{"compound": "MgCd2Zn2Se5 (11-20) surface", "space_group": "R3m, no. 160", "system": "4.1-Å-thick slab", "method": "HSE06", "E_vac − E_CBM [eV]": 3.30}
{"compound": "Sc6PdSi2 (10-10) surface", "space_group": "P-62m, no. 189", "system": "6.3-Å-thick slab", "method": "r²SCAN+SOC", "DOS within ~0.2 eV of E_F [states/eV per atom]": 1.001}
{"compound": "wakefieldite (yttrium orthovanadate)", "system": "point defect Ge_{V}, 1-in-6 replacement", "method": "PBEsol", "total spin moment per cell [μB]": 1.001, "highest spin moment of any atom [μB]": 0.143}
{"compound": "BaSe2S", "space_group": "P-42_1m, no. 113", "system": "point defect Ca_{Ba}, 1-in-8 replacement", "method": "LDA", "remark": "doubtful: it includes the strain energy of another functional's geometry", "substitutional energy [eV]": 0.81}
{"compound": "In2Al2AsSb3", "space_group": "P1, no. 1", "method": "HSE06", "smallest interatomic separation [Å]": 2.558}
{"compound": "Fe3As", "space_group": "P6_3/mmc, no. 194", "method": "LDA", "magnetic moment per atom [μB per atom]": 1.37}
{"compound": "LaPtGa3 (1 0 0) surface", "space_group": "I4mm, no. 107", "system": "10.8-Å-thick slab", "method": "r²SCAN+SOC", "electron work function [eV]": 4.05}
{"compound": "Hf2ZrCN2 (1 0 0) surface", "space_group": "Immm, no. 71", "system": "9.7-Å-thick slab", "method": "optB88-vdW", "DOS within ~0.2 eV of E_F [states/eV per atom]": 0.420}